{"formula": "C5H4NI", "sg": "Fdd2", "xc": "r2SCAN+rVV10", "magnitude of CQ(I) [MHz]": 1880, "highest nuclear quadrupole resonance frequency of iodine [MHz]": 563}
{"formula": "Ca2CuO2F2", "sg": "I4/mmm", "xc": "r2SCAN+U", "mean Bader atomic volume of calcium [Å3]": 11.2, "mean Bader atomic volume of copper [Å3]": 12.2, "mean Bader atomic volume of oxygen [Å3]": 12.4, "mean Bader atomic volume of fluorine [Å3]": 13.8}
{"formula": "MgNbRu2", "sg": "P4/mmm", "xc": "r2SCAN", "volume per atom [Å^3/atom]": 15.1}
{"formula": "Y6CoS4", "sg": "Cmcm", "xc": "r2SCAN", "mass density [g/cm3]": 4.81}
{"formula": "C15H8F3NO2", "sg": "Cc", "xc": "r2SCAN+rVV10 shifted to the HSE06 gap", "direct absorption edge (α = 1 μm⁻¹) [eV]": 3.91, "computed absorption onset relative to the band gap [eV]": 0.04, "direct absorption edge (α = 10 μm⁻¹) [eV]": 4.73, "coefficient of direct absorption for 589 nm light [per μm]": 0.00, "photovoltaic efficiency limit of a 0.5 μm film from direct optical transitions [%]": 0.1}
{"formula": "Zr3VPt12", "sg": "P4/mmm", "xc": "r2SCAN", "largest on-site spin moment (sphere-integrated) [μB]": 1.79}
{"formula": "Na3Tl3CaBr8", "sg": "R-3m", "xc": "r2SCAN+rVV10", "electric field gradient Vzz at Na [×10²¹ V/m²]": 0.113, "electric field gradient asymmetry η at the sodium nucleus": 0.18, "magnitude of CQ(Na) [MHz]": 0.283, "highest nuclear quadrupole resonance frequency of sodium [MHz]": 0.142, "electric field gradient Vzz at Tl [×10²¹ V/m²]": -6.41, "electric field gradient asymmetry η at the thallium nucleus": 0.15}
{"formula": "usovite-type Ba2CaCuV2F14", "xc": "r2SCAN+U", "per-atom electron population of the occupied F(2p) states": 5.7, "centroid of the occupied F 2p PDOS (E_VBM = 0) [eV]": -4.72}
{"formula": "Sr2Mg7", "sg": "R-3m", "xc": "r2SCAN", "mean Bader atomic volume of strontium [Å3]": 24.4, "mean Bader atomic volume of magnesium [Å3]": 30.4}
{"formula": "Ba2Pd5As3", "sg": "Ibam", "xc": "r2SCAN", "minimum Pd–As interatomic distance [Å]": 2.49, "minimum Ba–Pd interatomic distance [Å]": 3.29}
{"formula": "BaMnTeO6", "sg": "P312", "xc": "r2SCAN+U", "Pugh ratio (K/G)": 2.21, "P-wave velocity VP [km/s]": 5.62, "sound velocity vT (shear mode) [km/s]": 2.98, "mean acoustic wave velocity [km/s]": 3.34, "Debye temperature [K]": 406, "minimum lattice thermal conductivity [W m-1 K-1]": 1.1}
{"formula": "Sr8BiSb5", "sg": "I-4", "xc": "r2SCAN+rVV10", "minimum Sr–Sb interatomic distance [Å]": 3.32, "minimum Sr–Bi interatomic distance [Å]": 3.38}
{"formula": "Zr2Cr3Fe", "sg": "C2/m", "xc": "r2SCAN", "average partial charge on zirconium by Bader partitioning [e]": 1.18, "average partial charge on chromium by Bader partitioning [e]": -0.43, "average partial charge on iron by Bader partitioning [e]": -1.07}
{"formula": "Ba3La4Te8", "sg": "C2/m", "xc": "r2SCAN+rVV10", "product of resistivity and electron mean free path along the least favourable axis [×10⁻¹⁶ Ω m²]": 47.4}
{"formula": "VWMo6", "sg": "P4/mmm", "xc": "r2SCAN", "CIELAB lightness": 81, "a*": 1, "b* (CIELAB color)": 0.00, "chroma (C*ab)": 1}
{"formula": "K7NbAs4", "sg": "Pmn21", "xc": "r2SCAN+rVV10", "B0 [GPa]": 20}